DFT results

| Crystal | Symmetry | Method | Result |
|---|---|---|---|
| Ca(H2SO4)2(HSO4)2 | P-1, #2 | r2SCAN+rVV10 | ⟨V_Bader⟩(Ca) 12.0 Å^3; ⟨V_Bader⟩(H) 1.4 Å^3; ⟨V_Bader⟩(S) 3.5 Å^3; ⟨V_Bader⟩(O) 17.5 Å^3 |
| Y-Pd-Bi compound YPd9Bi2 | P4/mmm, #123 | r2SCAN | ⟨V_Bader⟩(Y) 13.2 Å^3; ⟨V_Bader⟩(Pd) 17.3 Å^3; ⟨V_Bader⟩(Bi) 18.8 Å^3 |
| SrBeAsF | P4/nmm, #129 | r2SCAN | ⟨V_Bader⟩(Sr) 17.0 Å^3; ⟨V_Bader⟩(Be) 2.8 Å^3; ⟨V_Bader⟩(As) 35.8 Å^3; ⟨V_Bader⟩(F) 13.7 Å^3 |
| IrPd2Al4 | Cmmm | r2SCAN | ⟨V_Bader⟩(Ir) 31.3 Å^3; ⟨V_Bader⟩(Pd) 24.3 Å^3; ⟨V_Bader⟩(Al) 6.7 Å^3 |
| Cr-Ir-Pt compound CrIr2Pt | P4/mmm, #123 | r2SCAN | ⟨V_Bader⟩(Cr) 8.9 Å^3; ⟨V_Bader⟩(Ir) 15.7 Å^3; ⟨V_Bader⟩(Pt) 15.8 Å^3 |
| Sc-Zn-Ga compound Sc2Zn3Ga2 | C2/m, #12 | r2SCAN | ⟨V_Bader⟩(Sc) 12.4 Å^3; ⟨V_Bader⟩(Zn) 17.3 Å^3; ⟨V_Bader⟩(Ga) 21.0 Å^3 |
| TiMoGe4 (titanium molybdenum germanide) | C2/m, #12 | r2SCAN | ⟨V_Bader⟩(Ti) 10.4 Å^3; ⟨V_Bader⟩(Mo) 15.5 Å^3; ⟨V_Bader⟩(Ge) 16.7 Å^3 |
| Fe2Pd8Zn | C2/m | r2SCAN | ⟨V_Bader⟩(Fe) 10.6 Å^3; ⟨V_Bader⟩(Pd) 15.8 Å^3; ⟨V_Bader⟩(Zn) 11.5 Å^3 |
| Nb-Ir-Al compound Nb4Ir5Al | P4/mmm, #123 | r2SCAN | ⟨V_Bader⟩(Nb) 12.6 Å^3; ⟨V_Bader⟩(Ir) 19.8 Å^3; ⟨V_Bader⟩(Al) 4.2 Å^3 |
| BaMgS2 (barium magnesium sulfide) | P21/c, #14 | r2SCAN+rVV10 | ⟨V_Bader⟩(Ba) 26.7 Å^3; ⟨V_Bader⟩(Mg) 6.1 Å^3; ⟨V_Bader⟩(S) 34.3 Å^3 |
| Y-Cu-Zn compound YCu6Zn6 | Immm, #71 | r2SCAN | ⟨V_Bader⟩(Y) 15.0 Å^3; ⟨V_Bader⟩(Cu) 13.4 Å^3; ⟨V_Bader⟩(Zn) 14.2 Å^3 |
| DyNi2B2C | I4/mmm, #139 | r2SCAN | ⟨V_Bader⟩(Dy) 14.1 Å^3; ⟨V_Bader⟩(Ni) 11.8 Å^3; ⟨V_Bader⟩(B) 6.5 Å^3; ⟨V_Bader⟩(C) 13.6 Å^3 |